Calculations on Ce2Cs2Se6V (C2/m) with r²SCAN+rVV10 shifted to the HSE06 gap yield a n (λ = 589 nm, E at 7° to a) of 2.84, a refractive index along the b axis at 589 nm of 2.90 and a refractive index (589 nm, nearly ⊥ ab plane) of 2.69.

With r2SCAN, we obtain for SrLaPd2 (P21/m) a mean Bader atomic volume of strontium of 21.0 Å^3, a mean Bader atomic volume of lanthanum of 23.6 Å^3 and a mean Bader atomic volume of palladium of 30.9 Å^3.

Calculations on Mo5PtV6 (Immm) with r2SCAN yield a real part of the relative permittivity at 633 nm of -5.8 and a dielectric loss factor ε″ at 633 nm wavelength of 30.

Calculations on CdO4PbSr (P2/m) with r2SCAN yield an energy separation ΔE to the next valence band of 0.00 eV.

Calculations on CaSc4Ni5 (P4/mmm) with r2SCAN yield a Ca 3d partial density of states at the Fermi level per eV per Ca atom of 0.43, a Sc 3d partial density of states at the Fermi level per eV per Sc atom of 0.50 and a Ni 3d partial density of states at the Fermi level per eV per Ni atom of 0.37.

With r2SCAN, we obtain for ZrCu4Al8 (I4/mmm) an unscreened Drude plasma energy of 4.02 eV, a lowest bare plasma energy over all polarisations of 3.79 eV, a lowest volume plasmon energy Ep of 16.49 eV, a quasi-static Q_LSPR (−ε1/ε2) at 633 nm of 0.07, a solar-weighted absorptance of an optically thick sample of 35 % and a T_vis of a 10 nm film of 15 %.

Calculations on Gd4Se4Te3 (C2/m) with r²SCAN+rVV10 yield an E above hull of 19 meV per atom, a cohesive energy of 5.03 eV/atom, a ρ of 6.60 g/cc and a formation energy per atom including spin-orbit coupling of -1.806 eV/atom.

With r2SCAN, we obtain for EuN3Re (C2/c) a Vzz(Re) of 11.1 ×10²¹ V/m², an electric field gradient asymmetry η at the rhenium nucleus of 0.66, a size of the Re NMR quadrupolar coupling CQ of 520 MHz and a highest pure quadrupole resonance frequency of rhenium of 145 MHz.